DFT results

[HSE] zinc blende BN, Si_B-V_N, charge 0, spin 1, about C3v symmetry, nucleus: B with 4 N at 1.55 to 1.58 Å, 2.65 Å from the atom with the most spin, mean of 6 alike (remark: in a test radical the isotropic part was over 25% off the all-electron value): ¹¹B Fermi contact term A_iso = 2.40 MHz, A_dip(¹¹B) (A∥ = A_iso + 2A_dip) = 0.71 MHz